DFT results

With LAK on r²SCAN geometries, we obtain for an O atom (bonded to 1 In, 1 Ga and 1 Zn at 1.85 to 2.25 Å) in amorphous In-Ga-Zn oxide (In:Ga:Zn = 3:1:1) (defect-free, quenched sample 7) (remark: such values missed their lab check; a learned potential made the glass) a C_Q(¹⁷O) of 1.88 MHz.

With HSE06 on r²SCAN geometries, we obtain for an O atom (bonded to 1 In and 2 Ga; 3.83 Å from the defect) at interstitial H (charge -1; as a hydroxyl; nearest metals In at 2.5 Å, Zn at 2.7 Å, Zn at 2.7 Å, In at 3.6 Å and Ga at 3.6 Å) in InGaZnO4 in a low-density amorphous state at 4.75 g/cm³ (remark: such values missed their lab check; a learned potential made the glass; metals trap two of the electrons, and in HSE06 such forms are almost never as stable as charge +1) a C_Q(¹⁷O) of -5.61 MHz.

Calculations on an O atom (bonded to 1 In and 2 Zn; 2.95 Å from the defect) at interstitial H (charge -1; as H on metal; nearest metals In at 1.8 Å, Zn at 2.6 Å, In at 3.1 Å, Zn at 3.1 Å and Zn at 3.1 Å) in amorphous In-Zn mixed oxide with a molar In-to-Zn ratio of 1:1 with HSE06 on r²SCAN geometries (remark: such values missed their lab check; a learned potential made the glass; usually not the lowest form at this charge) yield a C_Q(¹⁷O) of 4.15 MHz.

With LAK on r²SCAN geometries, we obtain for an O atom (bonded to 4 Zn; 3.34 Å from the defect) at interstitial H (charge +1; as a hydroxyl; nearest metals Zn at 2.5 Å, Ga at 2.7 Å, In at 2.8 Å, Zn at 3.0 Å and Zn at 3.1 Å) in amorphous In-Ga-Zn oxide (In:Ga:Zn = 1:3:6) (remark: such values missed their lab check; a learned potential made the glass) a C_Q(¹⁷O) of -2.41 MHz.